First-principles data

formula; symmetry; system; method; calculated bandgap energy [eV]; lab value
Zn2RbBO3H2; R32; same cell size and shape as RbZn2BO3F2; AM05; 4.43; -
WMoS4 (tungsten molybdenum sulfide); -; free-standing 2D crystal, under an in-plane biaxial strain of -1%; HSE06@PBE; 2.35; -
BiAsTa2O4S4; -; free-standing 2D crystal, same cell size and shape as BiPTa2O4S4; DFT-HSE06; 3.13; -
WS2 (tungsten sulfide); -; free-standing 2D crystal; revPBE; 1.77; -
CoPd2Si6 (cobalt palladium silicide); I4/mmm; -; PW91; 0.00; -
KF (potassium fluoride); Fm-3m; -1% [001] uniaxial strain; DFT-HSE06; 8.30; unstrained KF (NaCl structure, Fm-3m): band gap 11.0 eV (approximate value)
InAlSb2 (indium aluminum antimonide); P-4m2; -; DFT-PBEsol; 0.55; -
In2AlN3 (indium aluminum nitride); Cmc2_1; (100)-plane biaxial strain: +2.25%; DFT-PBEsol; 0.37; -
Pb2BiTaO6 (lead bismuth tantalum oxide); Pmm2; -; HSE06@PBE; 2.34; -
Ga2AlSb3; P3m1; -; DFT (LDA); 0.00; -
CuTe2Cl; P2_1/c; -; HSEsol; 1.18; optical gap 1.2 eV (single crystal, 298 K, spectral reflectance)
AlInPSb; Pmm2; +2.4% strain along [001], no Poisson relaxation; GW (G0W0@PBE); 0.54; -